Within r2SCAN, grain-boundary Zn in bcc Mo, S3 (111)[1-10] symmetric tilt boundary (1 solute atom per 0.69 nm²) (remark: this method missed its lab check) is found to have an energy change on moving the solute from a substitutional site in bulk Mo to the most stable segregation site of -0.61 eV.